First-principles data

We ran PBE0-D3(BJ)//ωB97X-D3(BJ) on gaseous SiH2(SiMe3) (name: dihydrido(trimethylsilyl)silicon) and found that its IE_ad is 7.13 eV.
When gaseous Hf(OMe)3(NHMe2) (name: (dimethylamine)trimethoxohafnium) is calculated with ωB97M-V//ωB97X-D3(BJ) (remark: not checked against measurements), the IE_ad is 3.92 eV.
We ran B2GP-PLYP-D3(BJ)//ωB97X-D3(BJ) on gaseous ScH (name: scandium monohydride) (remark: not checked against measurements; a ground state's spin is unsure) and found that its IE_ad is 6.26 eV, its E(neutral) − E(anion) with both at the neutral equilibrium geometry is 0.53 eV and its adiabatic electron affinity (AEA) is 0.65 eV.
We ran CCSD(T)//ωB97X-D3(BJ) on gaseous IrMeF3 (name: trifluoro(methyl)iridium) (remark: not checked against measurements; a ground state's spin is unsure) and found that its IE_ad is 9.57 eV, its E(neutral) − E(anion) with both at the neutral equilibrium geometry is 3.28 eV and its adiabatic electron affinity (AEA) is 3.88 eV.
When gaseous (CH3)2CHNC(CH3)2 is calculated with ωB97M-V//ωB97X-D3(BJ) (remark: not checked against measurements), the IE_ad is 8.10 eV.
We ran B2GP-PLYP-D3(BJ)//ωB97X-D3(BJ) on gaseous WO(NH2) (name: amidooxotungsten) (remark: not checked against measurements; a ground state's spin is unsure) and found that its IE_ad is 7.54 eV, its adiabatic electron affinity (AEA) is 1.24 eV and its vertical electron detachment energy of the anion is 1.28 eV.
We ran CCSD(T)//ωB97X-D3(BJ) on gaseous Pd(OAc) (name: (acetato)palladium) (remark: not checked against measurements) and found that its IE_ad is 8.42 eV, its adiabatic electron affinity EA_ad (anion undergoes rearrangement) is 1.42 eV and its vertical detachment energy (VDE) of the structurally rearranged anion is 2.52 eV.
When gaseous Co(MeCp)(CO) (name: carbonyl(methylcyclopentadienyl)cobalt) is calculated with PBE0-D3(BJ)//ωB97X-D3(BJ) (remark: a ground state's spin is unsure), the IE_ad is 7.11 eV.
When gaseous SbH(SiH3) (name: hydrido(silyl)antimony) is calculated with ωB97M-V//ωB97X-D3(BJ) (remark: not checked against measurements), the first adiabatic ionization energy (cation relaxes to a rearranged structure) is 8.11 eV.
We ran ωB97M-V//ωB97X-D3(BJ) on gaseous CH3C(CH2)CCH2 (remark: not checked against measurements) and found that its IE_ad is 7.20 eV.
We ran CCSD(T)//ωB97X-D3(BJ) on gaseous BF(NH2)2 (name: diaminofluoroborane) (remark: not checked against measurements) and found that its IE_ad is 9.74 eV.
When gaseous ZnBrI (name: bromoiodozinc) is calculated with PBE0-D3(BJ)//ωB97X-D3(BJ) (remark: not checked against measurements), the IE_ad is 9.76 eV and the adiabatic electron affinity (AEA) is 1.32 eV.
We ran ωB97M-V//ωB97X-D3(BJ) on gaseous CHFC (remark: not checked against measurements) and found that its IE_ad is 10.95 eV.
When gaseous BH2(NEt2) (name: (diethylamino)borane) is calculated with ωB97M-V//ωB97X-D3(BJ) (remark: not checked against measurements), the IE_ad is 8.89 eV.
When gaseous SnS2 (name: tin disulfide) is calculated with B2GP-PLYP-D3(BJ)//ωB97X-D3(BJ) (remark: not checked against measurements), the IE_ad is 9.58 eV, the E(neutral) − E(anion) with both at the neutral equilibrium geometry is 1.03 eV, the adiabatic electron affinity (AEA) is 2.26 eV and the vertical electron detachment energy of the anion is 2.91 eV.
We ran B2GP-PLYP-D3(BJ)//ωB97X-D3(BJ) on gaseous BMe(NH2)2 (name: diamino(methyl)borane) (remark: not checked against measurements) and found that its IE_ad is 9.08 eV.
We ran r2SCAN-D4//ωB97X-D3(BJ) on gaseous Mo(CO)(CNMe) (name: carbonyl(methyl isocyanide)molybdenum) (remark: not checked against measurements; a ground state's spin is unsure) and found that its IE_ad is 6.05 eV, its E(neutral) − E(anion) with both at the neutral equilibrium geometry is 0.77 eV and its adiabatic electron affinity (AEA) is 1.21 eV.
When gaseous SiCl3 (name: silicon trichloride) is calculated with CCSD(T)//ωB97X-D3(BJ), the IE_ad is 7.83 eV and the adiabatic electron affinity (AEA) is 2.92 eV.
We ran ωB97M-V//ωB97X-D3(BJ) on gaseous ZrCl3(AsH3) (name: (arsine)trichlorozirconium) (remark: not checked against measurements) and found that its IE_ad is 6.50 eV.
When gaseous CH3CO (name: acetyl radical) is calculated with PBE0-D3(BJ)//ωB97X-D3(BJ), the IE_ad is 7.05 eV.
We ran ωB97M-V//ωB97X-D3(BJ) on gaseous SiF3(thf) (name: trifluoro(tetrahydrofuran)silicon) (remark: not checked against measurements) and found that its IE_ad is 4.89 eV.
We ran B2GP-PLYP-D3(BJ)//ωB97X-D3(BJ) on gaseous SiHF2 (name: difluorosilyl radical) and found that its IE_ad is 8.36 eV and its adiabatic electron affinity (AEA) is 1.60 eV.
When gaseous TiCl3(OtBu) (name: (tert-butoxo)trichlorotitanium) is calculated with B2GP-PLYP-D3(BJ)//ωB97X-D3(BJ) (remark: not checked against measurements; the ion is at best metastable), the IE_ad is 10.04 eV.
We ran r2SCAN-D4//ωB97X-D3(BJ) on gaseous Ti(tBu)Cl3 (name: (tert-butyl)trichlorotitanium) (remark: not checked against measurements; the ion is at best metastable) and found that its IE_ad is 8.15 eV.